DFT results

* Al(CH3)3 adsorbed on Al-terminated θ-CuAl2(001) precovered with 1.6 dmap per nm², 1.83 nm² cell, dmap: 1-dimethylamino-2-propoxide: rev-vdW-DF2 shortest bond from adsorbate Al to surface Al 2.83 Å, longest Al-C bond length within the adsorbate 2.02 Å
* AlCp adsorbed on Al-terminated RuAl(100): rev-vdW-DF2 shortest bond from adsorbate Al to surface Al 2.66 Å, longest Al-C bond length within the adsorbate 2.32 Å, C-C bond length within the adsorbate 1.42 Å